Computed values

crystal; space group; method; result
filled β-Mn-type Mo3Re2C; -; DFT (r2SCAN); E_form 0.00 eV per atom
Ge2WO5; P2_1/c; DFT (r2SCAN); "density 7.06 g/cm^3; energy relative to competing phases 119 meV atom⁻¹; cohesive energy 5.47 eV per atom; density of states at the Fermi level 0.07 per eV per atom"